r2SCAN, from the optical spectrum predicts that Rh7Pt2 (C2/m) has an intraband plasma energy ħω_p of 8.34 eV.
r2SCAN, from the optical spectrum predicts that MgPd6Ga (Cmmm) has an intraband plasma energy ħω_p of 4.55 eV.
r2SCAN, from the optical spectrum predicts that V2Mn3Al (Cmmm) has an intraband plasma energy ħω_p of 3.84 eV.
r2SCAN+rVV10, from the optical spectrum gives Y4HgTe3 (R-3m) an intraband plasma energy ħω_p of 3.43 eV.